compound & space group & case & method & remark & result \\
\hline
4H-SiC & - & carbon–hydrogen defect pair (Cᵢ–Hᵢ), 4H, q = -1, C site (4 × Si at 1.88–1.90 Å) & r²SCAN & such values missed their lab check & C 1s binding energy shift relative to defect-free bulk in the initial-state approximation (single atom 0.5 Å from the defect centre) -1.15 eV; C 1s binding energy shift relative to defect-free bulk in the initial-state approximation (single atom 1.7 Å from the defect centre) -1.40 eV; C 1s binding energy shift relative to defect-free bulk in the initial-state approximation (single atom 2.2 Å from the defect centre) -0.68 eV; C 1s binding energy shift relative to defect-free bulk in the initial-state approximation (single atom 2.4 Å from the defect centre) -0.76 eV; C 1s binding energy shift relative to defect-free bulk in the initial-state approximation (single atom 2.6 Å from the defect centre) -0.22 eV; C 1s binding energy shift relative to defect-free bulk in the initial-state approximation (single atom 2.9 Å from the defect centre) -0.44 eV \\
C & Fd-3m & Y on C's site, charge -1 & r²SCAN & such values missed their lab check & initial-state C 1s ΔBE referenced to the defect-free host (1 atom, distance to defect center 2.0 Å, algebraic minimum over 2 nonequivalent sites at that distance) -3.61 eV; initial-state C 1s core-level binding energy shift relative to the pristine crystal, averaged over 3 atoms at 2.0 Å from the defect center (higher value of 2 inequivalent site types at that distance) -3.55 eV; mean C 1s BE shift vs. defect-free bulk in the initial-state approximation (9 atoms 2.6 Å from the defect centre, lower-valued of 2 groups at this distance) -0.72 eV; initial-state C 1s core-level binding energy shift relative to the pristine crystal, averaged over 3 atoms at 2.6 Å from the defect center (higher value of 2 inequivalent site types at that distance) -0.67 eV; C 1s binding energy shift relative to defect-free bulk in the initial-state approximation (single atom 4.0 Å from the defect centre) -0.73 eV \\